DFT results

[DD-r2SCANH with spin-orbit coupling] O₆SiTeZn (P4₂nm): minimum direct energy gap less the fundamental gap with the dielectric-dependent hybrid DD-r²SCANH = 0.00 eV
[DD-r2SCANH with spin-orbit coupling] Si3As2S3 (Imm2): minimum direct energy gap less the fundamental gap with the dielectric-dependent hybrid DD-r²SCANH = 0.00 eV
[DD-r2SCANH with spin-orbit coupling] Ba₂RuC₁₈H₁₈Cl₆ (P3̄): minimum direct energy gap less the fundamental gap with the dielectric-dependent hybrid DD-r²SCANH = 0.15 eV
[DD-r2SCANH with spin-orbit coupling] Rb3Sc(BO3)2 (Fd-3m): minimum direct energy gap less the fundamental gap with the dielectric-dependent hybrid DD-r²SCANH = 0.00 eV
[DD-r2SCANH with spin-orbit coupling] Br₁₂CsGe₄H₁₂N₃ (R3): minimum direct energy gap less the fundamental gap with the dielectric-dependent hybrid DD-r²SCANH = 0.00 eV
[DD-r2SCANH with spin-orbit coupling] tetragonal scheelite BiO₄V (I4₁/a): minimum direct energy gap less the fundamental gap with the dielectric-dependent hybrid DD-r²SCANH = 0.08 eV
[DD-r2SCANH with spin-orbit coupling] IrLiSnTi (F4̄3m): minimum direct energy gap less the fundamental gap with the dielectric-dependent hybrid DD-r²SCANH = 0.50 eV
[DD-r2SCANH with spin-orbit coupling] Mo₃O₁₄V₂ (C2): minimum direct energy gap less the fundamental gap with the dielectric-dependent hybrid DD-r²SCANH = 0.04 eV
[DD-r2SCANH with spin-orbit coupling] NaLaAlSbO6 (R3): minimum direct energy gap less the fundamental gap with the dielectric-dependent hybrid DD-r²SCANH = 0.11 eV
[DD-r2SCANH with spin-orbit coupling] Na₂O₇W₂ (Cmc2₁): minimum direct energy gap less the fundamental gap with the dielectric-dependent hybrid DD-r²SCANH = 0.27 eV
[DD-r2SCANH with spin-orbit coupling] CaGaB3O7 (Cmme): minimum direct energy gap less the fundamental gap with the dielectric-dependent hybrid DD-r²SCANH = 0.18 eV
[DD-r2SCANH with spin-orbit coupling] AgAlTe₂ (P4̄m2): minimum direct energy gap less the fundamental gap with the dielectric-dependent hybrid DD-r²SCANH = 0.00 eV
[DD-r2SCANH with spin-orbit coupling] Ba₂OP₂Sr₂ (I4/mmm): minimum direct energy gap less the fundamental gap with the dielectric-dependent hybrid DD-r²SCANH = 0.00 eV
[DD-r2SCANH with spin-orbit coupling] B₂Ba₃O₁₂Ti₃ (P6̄2m): minimum direct energy gap less the fundamental gap with the dielectric-dependent hybrid DD-r²SCANH = 0.44 eV
[DD-r2SCANH with spin-orbit coupling] CdF₆Pb (R3̄): minimum direct energy gap less the fundamental gap with the dielectric-dependent hybrid DD-r²SCANH = 0.00 eV
[DD-r2SCANH with spin-orbit coupling] BeGa₂Se₄ (I4̄): minimum direct energy gap less the fundamental gap with the dielectric-dependent hybrid DD-r²SCANH = 0.00 eV
[DD-r2SCANH with spin-orbit coupling] ThVO4Cl (C2/m): minimum direct energy gap less the fundamental gap with the dielectric-dependent hybrid DD-r²SCANH = 0.23 eV
[DD-r2SCANH with spin-orbit coupling] alpha-Bi₂O₅Se (Aem2): minimum direct energy gap less the fundamental gap with the dielectric-dependent hybrid DD-r²SCANH = 0.07 eV
[DD-r2SCANH with spin-orbit coupling] K₃S₃SbSe (R3c): minimum direct energy gap less the fundamental gap with the dielectric-dependent hybrid DD-r²SCANH = 0.00 eV
[DD-r2SCANH with spin-orbit coupling] In(SeO3)Cl (Pnma): minimum direct energy gap less the fundamental gap with the dielectric-dependent hybrid DD-r²SCANH = 0.00 eV
[DD-r2SCANH with spin-orbit coupling] AgBiO₆Ti₂ (R3): minimum direct energy gap less the fundamental gap with the dielectric-dependent hybrid DD-r²SCANH = 0.21 eV
[DD-r2SCANH with spin-orbit coupling] ClCs₂NO₃ (Pnma): minimum direct energy gap less the fundamental gap with the dielectric-dependent hybrid DD-r²SCANH = 0.00 eV
[DD-r2SCANH with spin-orbit coupling] BaMg₂Sb₂ (P3̄m1): minimum direct energy gap less the fundamental gap with the dielectric-dependent hybrid DD-r²SCANH = 0.84 eV
[DD-r2SCANH with spin-orbit coupling] Mo₃S₈Te₆W₄ (P3̄): minimum direct energy gap less the fundamental gap with the dielectric-dependent hybrid DD-r²SCANH = 0.00 eV